Computed values

formula; space group; system; functional; remark; result
LuO5SSbZn2; No. 1; -; MACE-MPA-0+D3(BJ) (machine-learned potential); -; volume 13.0 Å³ per atom
AuCa2P; No. 225; -; PBEsol; -; volume 21.9 Å³ per atom
ordered CsLiS0.5Se0.5; No. 99; -; optB88-vdW; -; calculated smallest direct gap 2.428 eV
SrRu2GeAs; I4mm; -; r2SCAN+SOC; -; volume 19.2 Å³ per atom
CdZn3SeTe3; R3m; at 2 GPa; LDA; -; volume 26.3 Å³ per atom
TiIrP; P-62m; -; PBEsol; without LO-TO splitting; top optical phonon 422 cm⁻¹
CsAu2Cl2I; P21/m; -; r2SCAN; -; mean distance from the Au site to its 7 nearest neighbours 2.835 Å
ordered Sn2Se0.5S2.5; No. 6; -; rVV10; -; "mean distance from Se to its 3 nearest neighbours 2.778 Å; mean distance from S to its 3 nearest neighbours 2.737 Å"
AgK2LiO4Th; No. 8; -; HSE06; -; "density 5.324 g/cm³; mean distance to the nearest neighbour 2.197 Å; lattice constant a 13.12 Å; lattice constant b 3.667 Å; lattice constant c 7.785 Å; β of the conventional cell 125.5 °"
Rb2SnZn2Te4; C2/m; -; LDA; -; volume 31.4 Å³ per atom
Pt4Ag; R-3m; -; PBEsol; -; volume 15.3 Å³ per atom
LaFeIrSi2; I-4m2; -; MACE-MPA-0 (machine-learned potential); -; "elastic constant C44 83.73 GPa; Poisson's ratio (Hill average) 0.249; longitudinal speed of sound in a polycrystal 5.269 km/s; transverse speed of sound in a polycrystal 3.047 km/s; elastic Debye temperature 391.3 K"
AlLaS6Sb2; No. 160; -; r2SCAN+D3(BJ); -; energy of formation -0.96 eV per atom
Cu3Au-type PbPt3; -; -; HISS+SOC; -; calculated band gap 0.00 eV
CoMgSb; No. 216; -; PBEsol; -; bulk modulus 99 GPa
Cs2Ag2ThS4; C2/m; -; HSEsol; -; calculated band gap 2.31 eV
CTi2; No. 164; -; optB86b-vdW; -; "density of states within about 0.4 eV of the Fermi level 0.877 states/eV per atom; Drude plasma energy (mean over directions) 3.310 eV; Drude plasma energy (in the basal plane) 3.683 eV; Drude plasma energy (along c) 2.396 eV; resistivity times mean free path, ρλ (mean over directions) 14.54 10⁻¹⁶ Ω m²; resistivity times mean free path, ρλ (in the basal plane) 11.73 10⁻¹⁶ Ω m²"
ordered Ba0.5Sr0.5CaSb; No. 107; -; r2SCAN; -; volume 36.3 Å³ per atom
Mg3PbSe4; No. 47; -; PBEsol; -; energy of formation -1.02 eV per atom
Zn2MnI6; P-31m; -; rVV10; -; "elastic constant C44 5.61 GPa; largest spin moment on one atom 4.483 μB; Poisson's ratio (Hill average) 0.316"
Na2MoO2S2; C2/c; -; SevenNet-l3i5 (machine-learned potential); "doubtful: it relaxed to a cell whose proportions differ from the given one's by over 8%; without LO-TO splitting"; top optical phonon 898 cm⁻¹
CuGaRhTi; No. 216; (111)-plane biaxial strain: -1.2%; HSE06; -; "density of states within about 0.2 eV of the Fermi level 0.603 states/eV per atom; mean Fermi velocity 3.826 10⁵ m/s; energy relative to the unstrained cell 3.478 meV/atom; mean in-plane stress, positive in tension -3.670 GPa"
GaRuSc; No. 63; -; HSEsol; -; density of states within about 0.2 eV of the Fermi level 0.155 states/eV per atom
IrPt3; No. 221; using the IrRh3 cell parameters; PBEsol; -; "density of states within about 0.2 eV of the Fermi level 1.297 states/eV per atom; Drude plasma energy (mean over directions) 8.993 eV; resistivity times mean free path, ρλ (mean over directions) 3.765 10⁻¹⁶ Ω m²"